We ran LDA on vanadium(II) fluoride (VF2) (space group Fm-3m, No. 225) and found that its magnetic moment is 1.00 μB/atom.
We ran r2SCAN on intermetallic TaNi3 (space group I4/mmm, No. 139) (constrained to the TaGa3 lattice) and found that its magnetic moment is 0.02 μB/atom.
We ran LDA on intermetallic AgNi (space group P-3m1, No. 164) (remark: doubtful) and found that its magnetic moment is 0.27 μB/atom.
We ran WC on intermetallic MoAu3 (space group Fm-3m, No. 225) (remark: not the ground state) and found that its magnetic moment is 0.16 μB/atom.